Crystal, Symmetry, System, Method, Remark, Oxygen-17 quadrupole coupling constant (QCC) [MHz], Spin density integrated over the atom's Voronoi cell [electrons]
α-quartz SiO₂, "P3₂21, #154", "H–Ge complex (Hᵢ–Ge_Si), charge 0, spin 1/2, about C1 symmetry, nucleus: O with 2 Si at 1.61 to 1.62 Å, 3.25 Å from the atom with the most spin", r²SCAN on HSE06 geometries, this charge is never the stable one, -5.14, 0.016
baddeleyite-type HfO₂, -, "Hf-site In, charge +1, spin 1, about C1 symmetry, nucleus: O with 2 Hf at 2.07 to 2.10 Å, 1 O at 2.32 Å and 1 In at 2.50 Å, 2.98 Å from the atom with the most spin", r²SCAN on HSE06 geometries, "a lower, rearranged state exists", -9.95, 0.562